clean W(110) surface, reaction AlEt3 → AlEt2* + Et* (AlEt3 = triethylaluminium), cell footprint 1.13 nm² / optB88-vdW//r2SCAN+rVV10 (remark: r2SCAN+rVV10 missed its lab check on barriers; a lower path may exist; the saddle may be that of another motion) / ΔE‡ relative to the separated reactants: -2.15 eV / highest barrier measured from an on-path minimum: 0.08 eV
a stack of Al2O3 on In-terminated InAs(001), interface 1, the upper cation-terminated (001) face of InAs against Al2O3 / TASK (remark: one small model of the interface; the same calculation in HSE06 missed its lab check) / ΔEv (InAs VBM − a-Al2O3 VBM): 1.86 eV / E_CBM(a-Al2O3) − E_CBM(InAs): 3.68 eV